Simulation summary

Crystal	Space group	Theory	Mass that the first step takes up as O2 [%]
ordered W0.5Mo0.5Te2	P-6m2	DFT-r2SCAN	5.5
P2W	C2/m	DFT-r2SCAN	21.7
Er2NiSb2	R3m	DFT-r2SCAN	5.0
InK2LiP2	Ibam	r²SCAN+rVV10	14.0
Bi4CdTe7	P-3m1	r²SCAN+rVV10	3.5
S5Sn2Tl2	C2/c	r²SCAN+rVV10	4.0
Cs3N3Te	Cm	DFT-r2SCAN	1.4
Au3CuS2	C2/m	DFT-r2SCAN	8.9